Simulation summary

According to a search for surface states (r2SCAN+rVV10), Hg1 Mg2 Se4 Zn1 (space group I-42m) (remark: may differ on a face or cut of like energy) has a theoretical Eg(surface, semilocal) of 1.56 eV. According to a search for surface states (r2SCAN), Ga1 La2 N3 (space group C2/c) (remark: may differ on a face or cut of like energy) has a theoretical Eg(surface, semilocal) of 1.01 eV. According to a search for surface states (r2SCAN), LiNbO3-type ZnSnO3 (space group R3c) has a theoretical Eg(surface, semilocal) of 1.43 eV. At the a search for surface states (r2SCAN+rVV10) level, CaAl2Si2-type BaCd2As2 shows a theoretical Eg(surface, semilocal) of 0.75 eV. According to a search for surface states (r2SCAN, from the crystal's gap and with no slab), ThSnN (space group P4/nmm) (remark: with no slab calculated) has a theoretical Eg(surface, semilocal) of 0.00 eV. According to a search for surface states (r2SCAN), beta-CdP2 (space group P43212) has a theoretical Eg(surface, semilocal) of 1.66 eV. According to a search for surface states (r2SCAN), Be2 Cd1 Se3 (space group Cmc21) (remark: may differ on a face or cut of like energy) has a theoretical Eg(surface, semilocal) of 2.96 eV. According to a search for surface states (r2SCAN+rVV10), α-CuGaO2 has a theoretical Eg(surface, semilocal) of 1.10 eV.